{"compound": "Ti2CoNi3Al10", "space_group": "Amm2", "method": "r2SCAN+rVV10", "enthalpy of formation [eV atom⁻¹]": -0.55}
{"compound": "YAu5", "space_group": "F-43m", "method": "SevenNet-l3i5 (machine-learned potential)", "enthalpy of formation [eV atom⁻¹]": -0.46}
{"compound": "TaPtZn2", "space_group": "P4mm, No. 99", "method": "vdW-DF3-opt1", "remark": "doubtful: it includes the strain energy of another functional's geometry", "enthalpy of formation [eV atom⁻¹]": -0.33}
{"compound": "ZrAgAl", "space_group": "Cmcm, No. 63", "method": "r2SCAN-L", "remark": "doubtful: it includes the strain energy of another functional's geometry", "enthalpy of formation [eV atom⁻¹]": -0.29}
{"compound": "Zr4S5SeTe2", "space_group": "Pm, No. 6", "method": "mBEEF", "remark": "doubtful: it includes the strain energy of another functional's geometry", "enthalpy of formation [eV atom⁻¹]": -1.50}
{"compound": "ScAgTe2", "space_group": "R3m, No. 160", "method": "r2SCAN+rVV10+SOC", "remark": "doubtful: it includes the strain energy of another functional's geometry", "enthalpy of formation [eV atom⁻¹]": -0.91}
{"compound": "MoNi5", "space_group": "P-62m, No. 189", "method": "DFT-LDA", "remark": "doubtful: it includes the strain energy of another functional's geometry", "enthalpy of formation [eV atom⁻¹]": -0.07}
{"compound": "Pt6CuAgZn", "space_group": "Fmm2", "method": "r2SCAN meta-GGA", "enthalpy of formation [eV atom⁻¹]": -0.16}
{"compound": "Ga3Al2P4Sb", "space_group": "Imm2, No. 44", "method": "PET-MAD-S 1.6 (machine-learned potential)", "enthalpy of formation [eV atom⁻¹]": -0.49}
{"compound": "CsNaHgTe2", "space_group": "I-4m2, No. 119", "method": "DFT-LDA", "remark": "doubtful: it includes the strain energy of another functional's geometry", "enthalpy of formation [eV atom⁻¹]": -0.71}
{"compound": "Ca2TiGeO6", "space_group": "I4/m, No. 87", "method": "DFT (PBEsol)", "enthalpy of formation [eV atom⁻¹]": -2.83}
{"compound": "Cr4BC", "space_group": "Fdd2, No. 43", "method": "r2SCAN meta-GGA", "enthalpy of formation [eV atom⁻¹]": 0.01}
{"compound": "Cu4AlGa3O8", "space_group": "C2/m", "method": "SevenNet-l3i5 (machine-learned potential)", "enthalpy of formation [eV atom⁻¹]": -1.51}
{"compound": "Mg2Hg2STe3", "space_group": "Pm, No. 6", "method": "DFT-LDA", "remark": "doubtful: it includes the strain energy of another functional's geometry", "enthalpy of formation [eV atom⁻¹]": -0.55}
{"compound": "Zr8MoWGe6", "space_group": "I-42m, No. 121", "method": "PET-OMat-S (machine-learned potential)", "enthalpy of formation [eV atom⁻¹]": -0.68}
{"compound": "ScHfTi2Sb2", "space_group": "I4mm", "method": "TM", "remark": "doubtful: it includes the strain energy of another functional's geometry", "enthalpy of formation [eV atom⁻¹]": -0.70}
{"compound": "FeCoNi4", "space_group": "Pmm2, No. 25", "method": "SOGGA", "remark": "doubtful: it includes the strain energy of another functional's geometry", "enthalpy of formation [eV atom⁻¹]": -0.02}
{"compound": "Tl2VCl3F3", "space_group": "Fmm2, No. 42", "method": "DFT (PBEsol)", "enthalpy of formation [eV atom⁻¹]": -1.77}
{"compound": "NiAu2Zn", "space_group": "P4mm", "method": "r2SCAN meta-GGA", "enthalpy of formation [eV atom⁻¹]": -0.09}
{"compound": "Ag2In4AsPTe4", "space_group": "C222", "method": "LAK", "remark": "doubtful: it includes the strain energy of another functional's geometry", "enthalpy of formation [eV atom⁻¹]": -0.41}
{"compound": "La2PTe", "space_group": "R3m, No. 160", "method": "BEEF-vdW", "remark": "doubtful: it includes the strain energy of another functional's geometry", "enthalpy of formation [eV atom⁻¹]": -1.61}
{"compound": "K2MgGeSe4", "space_group": "I-42m, No. 121", "method": "WC", "remark": "doubtful: it includes the strain energy of another functional's geometry", "enthalpy of formation [eV atom⁻¹]": -1.01}
{"compound": "PtAg3", "space_group": "P-6m2, No. 187", "method": "BLYP", "enthalpy of formation [eV atom⁻¹]": -0.03}
{"compound": "Rb2PdCl3I", "space_group": "Amm2, No. 38", "method": "r2SCAN+rVV10", "enthalpy of formation [eV atom⁻¹]": -1.58}